DFT results

* interstitial O near the interfaces of SiO2 on 4H-SiC(0001) and (000-1), 2.2 Å into the 4H-SiC from interface 2, the C face, (000-1), of 4H-SiC against SiO2, bonded to 3 Si at charge +2, bonded to 1 C + 2 Si at charge -2: HSE06 (remark: one site in one model; involves a charge that breaks a bond of the interface's own; this method missed its lab check; includes rebonding) ΔQ (0/-2) 15.5 amu^½ Å
* amorphous InGaZnO4 (a-InGaZnO4), O atom (bonded to 2 In and 1 Ga; 3.38 Å from the defect) at an O vacancy with one H 2.6 Å away (charge -1; as H on metal; the missing O was bonded to 1 In, 1 Ga and 1 Zn; the metals nearest to the vacant site are In at 1.5 Å, Ga at 1.6 Å, Ga at 2.6 Å, Ga at 3.5 Å and Ga at 3.6 Å): r²SCAN (remark: such values missed their lab check; a learned potential made the glass; the structure isn't a minimum in HSE06; metals trap two of the electrons, and in HSE06 such forms are almost never as stable as charge +1) ¹⁷O quadrupolar coupling constant C_Q 4.86 MHz, EFG asymmetry parameter η 0.40
* amorphous Ga-Zn oxide (Ga:Zn = 5:1), O atom (bonded to 3 Ga; 3.01 Å from the defect) at an O vacancy (charge +2; the missing O was bonded to 3 Ga; nearest metals Ga at 1.8 Å, Ga at 2.4 Å, Ga at 2.6 Å, Ga at 2.9 Å and Ga at 3.3 Å): r²SCAN (remark: not checked against measurements; a learned potential made the glass; includes a lasting rearrangement of the glass; without the cell's charged background, about 0.2 eV higher per unit of positive charge; with the core hole its sign may differ) initial-state chemical shift of the O 1s binding energy from its mean in the defect-free film 0.66 eV, initial-state O 1s core-level shift (CLS) from the same atom's binding energy in the pristine structure 0.34 eV
* 4H-SiC, Al(Si)-O(C) associate, most stable geometry for each charge state: DD-r²SCAN (remark: not checked against measurements) Ω_rel at q = 0 4.4 Å³, rate of change of formation energy with (001) in-plane biaxial tensile strain at charge 0 -151 meV/%, strain sensitivity of the defect formation energy under [100] uniaxial tensile stress, signed minimum over orientations (q = 0) -118 meV/%, rate of change of the formation energy with uniaxial-stress tensile strain along [100], q = 0, highest value over orientations 2 meV/%
* amorphous ternary oxide containing indium and gallium in a mole ratio of 2 to 1, O atom (bonded to 2 In and 1 Ga at 1.79 to 2.17 Å), quenched structure 5, no defects: LAK on r²SCAN geometries (remark: such values missed their lab check; a learned potential made the glass) ¹⁷O quadrupolar coupling constant C_Q 4.59 MHz
* gas-phase dissociative electron attachment e⁻ + Y(NH2)(NMe2)2 → Y(NMe2)2 + NH2⁻: PBE0-D3(BJ)//ωB97X-D3(BJ) (remark: not checked against measurements) thermodynamic threshold energy at 0 K 3.45 eV
* near-interface V_Ga, fully strained (pseudomorphic) Al0.25Ga0.75N on GaN(0001), Al0.25Ga0.75N side of interface 2, which is the N-polar (000-1) face of GaN, 6.1 Å in, 4 N nearest neighbours: TASK (remark: one site in one model; a metastable level in HSE06; the defect moves or rebonds away from this site; includes a wider rearrangement of the stack; not converged with the cell's size; the same calculation in HSE06 missed its lab check) energy of the +3/+2 transition level relative to the valence-band edge of GaN 0.42 eV
* gas-phase ion-pair formation e⁻ + SbCl2(NMe2) → SbCl2⁻ + NMe2⁺ (rearranged) + e⁻: r²SCAN-D4//ωB97X-D3(BJ) (remark: not checked against measurements; a ground state's spin is unsure) thermodynamic threshold energy at 0 K 6.43 eV